formula & case & functional & remark & F$_{net}$ on the projectile [eV/Å] & projectile–Cl nearest-neighbor distance [Å] & depth of the impinging particle referenced to the topmost atom of the host (positive downwards) [Å] & kinetic energy carried by the projectile [eV] \\
\hline
initially clean buckled-dimer Si(100)-p(2×2) with 10.2 Cl atoms added per nm² & one impact of a neutral 25 eV Xe atom, incident along the normal, on a line that passes 1.55 Å from Cl 0.7 Å below the top and 1.81 Å from Cl 1.9 Å below the top, slab at 0 K, at the moment of the greatest force on the projectile & r²SCAN molecular dynamics & one trajectory, not a mean & 10.9 & 2.29 & -0.54 & 18.66 \\